Calculated properties

| compound | space group | method | result |
|---|---|---|---|
| ErZnSn$_2$ | P4/nmm | r2SCAN | imaginary part of the dielectric constant due to interband transitions at 3 eV 20; imaginary part of the dielectric constant due to interband transitions at 5 eV 7.1 |
| intermetallic SrLaNi₂Sn₄ | No. 38 | r2SCAN | imaginary part of the dielectric constant due to interband transitions at 0.5 eV 42; imaginary part of the dielectric constant due to interband transitions at 0.75 eV 31; imaginary part of the dielectric constant due to interband transitions at 1 eV 18; imaginary part of the dielectric constant due to interband transitions at 1.25 eV 16; imaginary part of the dielectric constant due to interband transitions at 1.5 eV 15; imaginary part of the dielectric constant due to interband transitions at 2 eV 15 |
| Mg$_2$AgBi | P4/mmm | r2SCAN | imaginary part of the dielectric constant due to interband transitions at 0.5 eV 39; imaginary part of the dielectric constant due to interband transitions at 0.75 eV 28; imaginary part of the dielectric constant due to interband transitions at 1 eV 26; imaginary part of the dielectric constant due to interband transitions at 1.25 eV 29; imaginary part of the dielectric constant due to interband transitions at 1.5 eV 25; imaginary part of the dielectric constant due to interband transitions at 2 eV 20 |
| Pd2AuGa4 | C2/m | r2SCAN | imaginary part of the dielectric constant due to interband transitions at 3 eV 12; imaginary part of the dielectric constant due to interband transitions at 5 eV 6.1 |
| ScZr$_2$Pd$_3$ | P4/mmm | r2SCAN | imaginary part of the dielectric constant due to interband transitions at 3 eV 5.4; imaginary part of the dielectric constant due to interband transitions at 5 eV 13 |
| ScMgZn2 | Cmcm | r2SCAN | imaginary part of the dielectric constant due to interband transitions at 3 eV 12; imaginary part of the dielectric constant due to interband transitions at 5 eV 7.8 |
| CaNi$_3$B$_2$ | P6/mmm | r2SCAN | imaginary part of the dielectric constant due to interband transitions at 0.5 eV 25; imaginary part of the dielectric constant due to interband transitions at 0.75 eV 35; imaginary part of the dielectric constant due to interband transitions at 1 eV 41; imaginary part of the dielectric constant due to interband transitions at 1.25 eV 28; imaginary part of the dielectric constant due to interband transitions at 1.5 eV 28; imaginary part of the dielectric constant due to interband transitions at 2 eV 17 |
| ScRhSb | F-43m | r2SCAN | imaginary part of the dielectric constant due to interband transitions at 3 eV 13; imaginary part of the dielectric constant due to interband transitions at 5 eV 12 |
| Hf$_2$Be$_2$Tl | Cmmm | r2SCAN | imaginary part of the dielectric constant due to interband transitions at 3 eV 17; imaginary part of the dielectric constant due to interband transitions at 5 eV 7.7 |
| La$_8$Ir$_3$PdAu$_4$ | R$\bar{3}$m | r2SCAN | imaginary part of the dielectric constant due to interband transitions at 0.5 eV 47; imaginary part of the dielectric constant due to interband transitions at 0.75 eV 19; imaginary part of the dielectric constant due to interband transitions at 1 eV 20; imaginary part of the dielectric constant due to interband transitions at 1.25 eV 28; imaginary part of the dielectric constant due to interband transitions at 1.5 eV 32; imaginary part of the dielectric constant due to interband transitions at 2 eV 12 |
| Pr12Re5C15 | P-62m | r2SCAN | imaginary part of the dielectric constant due to interband transitions at 0.5 eV 13; imaginary part of the dielectric constant due to interband transitions at 0.75 eV 12; imaginary part of the dielectric constant due to interband transitions at 1 eV 9.8; imaginary part of the dielectric constant due to interband transitions at 1.25 eV 13; imaginary part of the dielectric constant due to interband transitions at 1.5 eV 16; imaginary part of the dielectric constant due to interband transitions at 2 eV 14 |
| TaAs2 | C2/m | r2SCAN | imaginary part of the dielectric constant due to interband transitions at 0.5 eV 17; imaginary part of the dielectric constant due to interband transitions at 0.75 eV 15; imaginary part of the dielectric constant due to interband transitions at 1 eV 15; imaginary part of the dielectric constant due to interband transitions at 1.25 eV 13; imaginary part of the dielectric constant due to interband transitions at 1.5 eV 13; imaginary part of the dielectric constant due to interband transitions at 2 eV 15 |